Computed values

Calculations on Sr3In3Ge2NbO14 (P321) with PBEsol yield a hole mass (harmonic mean over directions) of 3.981 m_e.

Calculations on Ti2Fe3Co2 (Cm) with r²SCAN (remark: doubtful) yield a net moment of 1.22 μB per atom.

Calculations on C16H22Br6F2As2Sn (P-1) with HSE06+D3(BJ) yield a calculated band gap of 3.06 eV.

With PBEsol, we obtain for AlPt12Fe3 (P4/mmm) (remark: not the ground state) an energy of formation of -0.30 eV per atom.

Calculations on YbNaCs2Cl6 (Fm-3m) ((001) biaxial strain, ε = -1.2%) with rSCAN (remark: 4f levels left out) yield a calculated smallest direct gap of 5.958 eV.

Calculations on α-silver gallium oxide (R-3m) (under uniaxial strain of +1.6% in the [0001] direction, other dimensions fixed) with WC (remark: doubtful) yield a hole mass (harmonic mean over directions) of 0.703 m_e.

Calculations on lanthanum copper oxyselenide (P4/nmm) with r²SCAN+D4 (remark: without LO-TO splitting) yield a top optical phonon of 446 cm⁻¹.

With PBEsol, we obtain for Pb2SnTi3O9 (P4/mmm) (at 4 GPa) a volume of 11.8 Å³ per atom.